Compound & Space group & Theory & net magnetic moment μ [μB per atom] \\
\hline
CoBi2SnO6 & R3 & DFT-r2SCAN & 0.30 \\